PtSeS in P3m1, trigonal
functional: r²SCAN+D4
volumetric mass density: 8.43 g cm⁻³
formation energy ΔE_cp relative to the most competing phases: 11 meV atom⁻¹

Y2AsS in R-3m, (10-14) surface
functional: r²SCAN
work function Φ: 2.73 eV

HfV2O6 in P42/mnm, tetragonal
functional: a symmetry test for piezoelectricity
max. k_t²: 0.0 %
maximum longitudinal piezoelectric strain coefficient: 0.0 pC/N
magnitude of the longitudinal piezoelectric coefficient d_33 along c: 0.0 pC/N
highest longitudinal piezoelectric stress constant: 0.00 C/m²
maximum e31,f: 0.00 C/m²
highest longitudinal piezoelectric g constant: 0.0 mV m/N

RuTaO4 in I41md, tetragonal
functional: r²SCAN
bulk elastic modulus: 253 GPa

MgZrN2 in P3m1, trigonal
functional: HSE
E_f: -1.39 eV per atom

sulvanite-type copper tantalum selenide in P-43m, cubic, (1 0 0) slab
functional: r²SCAN
E_vac − E_VBM: 4.68 eV

ordered Sc0.5Al0.5N in Pmc21, orthorhombic, temperature: 300, grain: 1
functional: HSE
HSE06 lattice thermal conductivity κ_lat in the c direction at 300 K from the phonon Boltzmann equation: 58.35 W/(m·K)

MgNi4O8 in R-3m, rhombohedral
functional: Meep, on r²SCAN+U with the gap of HSE06
WGP extinction ratio at 365 nm: 14.7 dB
optical transmission through the wire-grid polarizer (WGP) at 365 nm: 75 %